Computed values

When rhombohedral InAl₆P₇ in R3m is calculated with DFT (r2SCAN), the bulk modulus B0 is 87 GPa. When trigonal Mg₂Al₂S₃Te₂ in P-3m1 is calculated with rVV10, the formation energy is -1.08 eV/atom. When orthorhombic Nb₂Pd₃ in Immm ([010] axis strained by +3%, remaining dimensions unchanged) is calculated with DFT (r2SCAN) (remark: without LO-TO splitting), the ω_max(Γ) is 190 cm⁻¹. When CsCdSb in P63/mmc is calculated with DFT-PBEsol, the formation energy is -0.39 eV/atom. We ran DFT (r2SCAN) on Mg3AlB8 in P6/mmm and found that its formation energy is -0.18 eV/atom. We ran GW (G0W0 from PBE) on MgAgAs-type TiPtGe (+3% isotropic strain within the (110) plane) and found that its calculated band gap is 0.94 eV. When tetragonal MgSn₂S₃ in I4/mmm is calculated with DFT-PBEsol (remark: without LO-TO splitting), the ω_max(Γ) is 320 cm⁻¹. When cubic Ca₄PoTe₃ in Pm-3m is calculated with DFT (LDA), the effective mass of electrons is 0.29 m_e. We ran TPSS on tetragonal BaCaH₂N₂ in I4₁md and found that its average volume per atom is 14.8 Å3/atom. We ran DFT (r2SCAN) on hexagonal CaPtP in P6₃/mmc and found that its ab-plane electron-phonon resistivity at 300 K is 18.95 micro-ohm cm, its e-ph resistivity at 300 K (I ∥ c) is 229.4 micro-ohm cm, its electron-phonon coupling constant λ is 0.635 and its electron mean free path λ (300 K) is 5.215 nm. We ran hybrid DFT (HSE06) on tetragonal BaIr₂As₂ in I4/mmm and found that its calculated band gap is 0.00 eV. When tetragonal ZrAgGa₂ in P4/mmm is calculated with hybrid DFT (HSE06) (remark: doubtful), the average Fermi velocity is 7.775 10⁵ m/s. When B2NAs in Pmn21 (on the lattice of B2NP) is calculated with hybrid DFT (HSE06) (remark: doubtful), the calculated minimum direct band gap is 0.718 eV. When CsCl-type CdO is calculated with v2-sregTM, the D(E) averaged from about 0.2 eV below to about 0.2 eV above EF is 0.316 states/eV per atom and the average Fermi velocity is 1.460 10⁵ m/s. We ran DFT-PBEsol on HfMoGe in Pnma (-1% biaxial strain in the (010) plane) and found that its average volume per atom is 16.6 Å3/atom. When Cu2ZnGeTe4 in I-42m (-1.5% uniaxial strain along [110]) is calculated with MACE-MPA-0 (machine-learned potential) (remark: without LO-TO splitting), the ω_max(Γ) is 201 cm⁻¹.